* L12 Co3Pt: EAM (force field) lowest ω_opt(Γ) (< 0 if imaginary) 150.4 1/cm
* Ge4InBi3Te10 [Pm]: rev-vdW-DF2 V/N 33.6 Å3/atom
* CuBiTe2 [Pnma]: DFT-PBEsol crystal density 7.540 g cm⁻³, average nearest-neighbor distance 2.639 angstrom, lattice parameter a 6.946 angstrom, b lattice parameter 4.369 angstrom, c-axis length 15.32 angstrom, mean distance between the Te site and its first-shell neighbors 2.626 angstrom
* Ga2In2Sr [Imm2, #44], -2.4% biaxial strain in the (010) plane, other dimensions held: DFT-PBEsol density of states N(E) averaged over approximately E_F ± 0.2 eV 0.297 states/eV per atom
* GaN6Sc5 [P-6m2, #187]: PET-OMAD-S (machine-learned potential) lowest ω_opt(Γ) (< 0 if imaginary) 125.6 1/cm
* ZrTiN2 [R-3m], +1% biaxial strain in the (0001) plane: DFT-PBE density of states N(E) averaged over approximately E_F ± 0.2 eV 0.386 states/eV per atom
* Cs3Bi [Fm-3m], at 2 GPa: SevenNet-l3i5 (machine-learned potential) V/N 45.7 Å3/atom
* Al2Fe6Ho3 [Im-3m, #229]: DFT-PBE V/N 16.4 Å3/atom
* S2SeTeZn4 [P1, #1]: DFT-PBE V/N 23.2 Å3/atom
* GeMn4S8 [F-43m, #216]: DFT-r2SCAN (remark: doubtful: it includes the strain energy of another functional's geometry) heat of formation -0.55 eV per atom
* EuPt4In4 [P63/mmc]: PBE+U lattice parameter a 4.642 angstrom, c-axis length 20.66 angstrom
* Hf2S8TiZr [P-42m, #111], at 7.5 GPa: DFT-PBE (remark: doubtful) harmonic average of the effective mass of holes over crystal directions 0.839 m₀
* CuHgPt2 [Fm-3m, #225]: PET-MAD-S 1.6 (machine-learned potential) elastic stiffness constant C11 163.3 GPa, elastic stiffness constant C12 188.1 GPa, elastic stiffness constant C44 50.47 GPa
* Br2ClCsPb [P4/mmm, #123], -1% biaxial strain in the (110) plane: DFT (LDA) (remark: without LO-TO splitting) highest Γ-point phonon frequency 170 1/cm
* TaNbC2 [P-6], +1.5% biaxial strain in the (0001) plane: DFT (LDA) out-of-plane strain normal to (0001) -1.331 %
* ScYTa2O8 [C2]: DFT-PBE lowest ω_opt(Γ) (< 0 if imaginary) 104.4 1/cm